TiKF$_2$Br$_2$ in P4/mmm by MS-PBEl => calculated E$_g$ 0.00 eV
SrSbS$_2$Cl in C2/m by PBEsol (remark: without LO-TO splitting) => highest-frequency Γ mode without LO–TO splitting 319 cm^-1
Mn2AlSi2 in P-3m1 by HSE06 (remark: not the ground state) => density of states within about 0.2 eV of the Fermi energy 0.267 states/eV per atom, spin polarization P close to the Fermi level -36.33 %, elastic constant C$_{11}$ 124.2 GPa, elastic constant C$_{12}$ 113.7 GPa, elastic constant C$_{13}$ 19.47 GPa, elastic constant C$_{33}$ 348.7 GPa
CuY$_3$O$_6$ in P$\bar{1}$ by r2SCAN+D3(BJ)-ATM => atomic volume 12.8 Å^3/atom